First-principles data

BiO4Ta (C2/c) by r2SCAN -> calculated energy band gap 3.5 eV [experiment: BiO4Ta (phase not stated): band gap 2.7 eV]
alpha-Ge2Mo by the RPA on formation and cohesion (on PBEsol's orbitals) -> cohesive energy in the random-phase approximation 4.79 eV/atom, formation energy in the random phase approximation -0.21 eV/atom
TiFe7Si2 (R-3m) by r2SCAN+rVV10 -> maximum local moment m_max 2.77 Bohr magnetons, saturation magnetization 1.04 T, Fermi-level spin polarization magnitude 4 %, energy gain of the FM state over the most stable alternative spin configuration 137 meV per magnetic atom
AlIrSi (C2/m) by r2SCAN -> calculated energy band gap 0.0 eV
RbK2Cd3Sb3 (R32) by HSEsol -> total magnetic moment per atom 0.0 μ_B/atom
LaO6SrTcV (Pc) by r2SCAN -> calculated energy band gap 0.3 eV
Li16Nb2ON8 (R-3) by r2SCAN -> V_ox vs. Li 1.04 V, reduction potential vs. Li 0.00 V, first-step Li extraction capacity 757 mAh/g, specific capacity for the first step of reduction by lithium 0 mAh/g, width of the electrochemical stability window vs. Li 1.04 V
Cl3ORe (C2/m) by r2SCAN+rVV10 -> formation energy -1.1 eV/atom
CGe2Mn2Th2 (P42/nmc) by r2SCAN -> total magnetic moment per atom 0.0 μ_B/atom
B2Fe (Pnma) by r2SCAN -> calculated energy band gap 0.5 eV
BKO4Si (P31c) by PBEsol -> ρ 2.89 g cm⁻³
BeLiO4P (Pc) by r2SCAN -> ρ 2.69 g cm⁻³, energy relative to competing phases 8 meV/atom, atomization energy per atom 5.57 eV/atom